Calculated properties

Formula; Space group; System; Method; Volume [Å³ per atom]
In₃GaAl₂Sb₆; Cm; uniaxially strained by -2.4% along [100]; PBEsol; 31.4